First-principles data

Compound & Symmetry & Case & Theory & Remark & Result \\
\hline
corundum (aluminium oxide) & - & (C_O–Y_Al) defect complex, charge +1, spin 1/2, about C1 symmetry, nucleus: O with 3 Al at 1.83 to 2.12 Å and 1 Y at 2.22 Å, 2.57 Å from the atom with the most spin & r²SCAN on HSE06 geometries & a lower, rearranged state exists; in a test radical the isotropic part was over 25% off the all-electron value & a_iso(¹⁷O) -19.1 MHz; ¹⁷O dipolar hyperfine coupling T (A∥ = a_iso + 2T) -7.49 MHz \\
CH2CH2OH adsorbed on Rh(111) precovered with 2.5 Me-amd per nm² & - & 1.57 nm² cell, Me-amd: N,N'-dimethylacetamidinate & rev-vdW-DF2 & this method missed its lab check on clean surfaces & formation energy (gas-phase references: CH4, H2O, H2) 1.52 eV \\
hydroxylated anatase TiO2(001) at a terminal OH coverage of 4.7 nm⁻² & - & Cl atom (bonded to Mo) of intact adsorbed MoO2Cl2, coverage 0.78 per nm² & HSE06 ΔSCF on r²SCAN+rVV10 geometries & not checked against measurements; the real surface's full reconstruction is left out & Cl 2p3/2 core-electron binding energy shift (ΔCEBE) relative to Cl bound to Mo in an isolated MoO2Cl2 molecule -1.49 eV \\
amorphous SiO2 with a surface OH density of 4.1 nm⁻² & - & band of the O-H stretch of OH bonded to Si (2 modes per cell) at the reacting site before the step O-H* + SiMe3(NEt2) → O-SiMe2(NEt2)* + CH4, 1.5 nm² cell & PBEsol & not checked against measurements; one small patch, and a learned potential made the glass & infrared band strength per cell for out-of-plane polarisation 67 km/mol \\
monolayer of MoS2, then modified (added Cl: 2.9 per nm²) & - & recoil ejection of MoCl3 from the surface, kick along the outward normal to the group MoCl3 as a whole, which has 2 Mo-S bonds to the surface and whose Mo lies 2.06 Å below the highest atom, 1.40 nm² cell at 0 K, one trajectory after a recoil of 1.534 eV, the departing fragment being the kicked atoms with any ligands that hung on them, less any that have broken away & r²SCAN molecular dynamics & - & kinetic energy of the departing fragment along the surface normal at t = 45.73 fs 0.94 eV; kinetic energy of the departing fragment along the surface normal at t = 117.92 fs 0.28 eV; kinetic energy of the departing fragment along the surface normal at t = 245.32 fs 0.15 eV \\
AlCl2I* → AlCl2* + I* on the Al-terminated NiAl(100) surface & - & - & RPBE//rev-vdW-DF2 & this method puts whole depositions too far uphill & energy change of the surface reaction, each species adsorbed on its own -0.19 eV \\
monoclinic hafnium dioxide & - & (N_O–Y_Hf) defect complex, charge -1, spin 1/2, on the O site with 4 Hf at a mean 2.20 Å, about C1 symmetry, nucleus: Y with 6 O at 2.14 to 2.32 Å and 1 N at 2.45 Å, part of the defect, 2.45 Å from the atom with the most spin & DD-PBE0 on HSE06 geometries & this charge is never the stable one & net spin within the atom's Voronoi cell 0.034 electrons \\
m-HfO2(001) on a-SiO2 & - & O vacancy (charge -2; 2.5 Å into the monoclinic HfO2 from the interface; nearest its centre are Hf at 1.8 Å, Hf at 2.0 Å and Hf at 2.2 Å) in a stack & PBEsol on HSE06 geometries & atoms' shifts narrowly missed their lab check; one small model of the interface & initial-state Hf 4f XPS shift produced by the defect at a single atomic site 1.8 Å from its center -1.37 eV; initial-state Hf 4f XPS shift produced by the defect at a single atomic site 2.0 Å from its center -1.28 eV; initial-state Hf 4f XPS shift produced by the defect at a single atomic site 2.2 Å from its center -1.03 eV; initial-state Hf 4f XPS shift produced by the defect at a single atomic site 2.3 Å from its center -0.59 eV; initial-state O 1s XPS shift produced by the defect at a single atomic site 2.5 Å from its center -0.43 eV; mean initial-state O 1s core-electron binding energy shift (ΔCEBE) induced by the defect on 2 atoms lying 2.6 Å from its centre, the lower in value of 2 classes at that radius -0.43 eV \\
clean (100) facet of TiC & - & ordered monolayer of the amine C12H27N (R-NH2 → RNH2*, R = dodecyl), 3.57 molecules per nm², 1 per cell & optB88-vdW on rev-vdW-DF2 geometries & not checked against measurements & per-molecule reaction energy ΔE_r (from the uncoated surface and gaseous reactant, ΔE_r < 0 favorable) -2.25 eV \\
initially bare NiSi(010), in the setting Pnma, whose b is the shortest axis, after adsorbing 0.9 O per nm² & - & 1.13 nm² cell & rev-vdW-DF2//r²SCAN+rVV10 & a rebuilt layer, which a real surface needn't reach; the starting surface has a lower form & work function 5.06 eV; ΔWF vs. unmodified surface 0.19 eV \\
4H-silicon carbide & No. 186 & (B_C–Be_Si) defect complex, 4H polytype, charge -2, spin 1/2, on the hexagonal site of Si and the quasi-cubic site of C, about Cs symmetry, nucleus: B with 3 Si at 1.91 Å and 1 Be at 2.12 Å, part of the defect and with the most spin & DD-PBE0 on HSE06 geometries & - & isotropic hyperfine parameter a for ¹¹B 68.4 MHz; b(¹¹B) (A∥ = a + 2b) 30.4 MHz; ¹¹B quadrupolar coupling constant C_Q 2.16 MHz; net spin within the atom's Voronoi cell 0.478 electrons \\
rhombohedral ZnInGaO4 (indium gallium zinc oxide) & No. 160 & Ir_In, ordered model, neutral, 1e20 defects/cm³, averaged over directions & HSE06 (partly with r²SCAN force constants) + T-matrix and Boltzmann transport & the same calculation in r2SCAN missed its lab check; the real, disordered material conducts heat much less well & lattice thermal conductivity at room temperature with defect scattering from the mass difference only 22.3 W m⁻¹ K⁻¹; phonon thermal conductivity at room temperature with defect-induced force-constant changes but no mass difference 23.5 W m⁻¹ K⁻¹ \\
gas-phase ligand exchange MoCp2Cl2 + AlH3 → MoHCpCl2 + AlH2Cp & - & - & PBE0-D3(BJ)//ωB97X-D3(BJ) & not checked against measurements; a lower saddle may exist & TS enthalpy at 298 K vs. separated reactants (triplet path, step 2 of 2) -12.8 kJ mol⁻¹ \\
antimonselite (antimony(III) selenide) & - & Te_Se, on the 4c site with 3 Sb neighbours at a mean 2.87 Å, with the pure elements as reservoirs & r²SCAN+rVV10 with HSE06 band edges & not checked against measurements & formation energy with the Fermi level at midgap 0.44 eV; most stable charge state with the Fermi level at midgap 0.00 e \\
COOH on Ru(10-15) + 1.2 chd/nm² precoverage & - & 1.69 nm² cell, chd: 1,3-cyclohexadiene & RPBE//rev-vdW-DF2 & the same calculation in rev-vdW-DF2 missed its lab check on clean surfaces; the clean surface's cell may differ in width & ΔΔE_ads vs. clean surface (positive = weaker binding) 0.08 eV \\
non-crystalline Zn2SiO4 & - & reaction Si-O + CH3OH → Si-OCH3 + H-O of one molecule with one Si-O bond, mean over 3 typical bonds & r²SCAN on r²SCAN+rVV10 geometries & the same calculation in r2SCAN+rVV10 missed its lab check on reaction energies; a learned potential made the glass; the search is unsure in glasses with a metal; at some sites the attacked bond doesn't fully break; at some sites it includes a lasting rearrangement of the glass & ΔE_r with respect to the isolated gas molecule and the empty glass host (exothermic if < 0) 2.40 eV \\